PBEsol+U gives MgCd2ZnO4 in Cmmm, orthorhombic (remark: doubtful: it includes the strain energy of another functional's geometry) a mixing energy relative to Cd3ZnO4 and Mg3ZnO4 in the Cmmm structure of 87.89 meV/atom.
PBEsol+U predicts that Mg2CdZnO4 in Cmmm, orthorhombic (remark: doubtful: it includes the strain energy of another functional's geometry) has a mixing energy relative to Cd3ZnO4 and Mg3ZnO4 in the Cmmm structure of 55.07 meV/atom.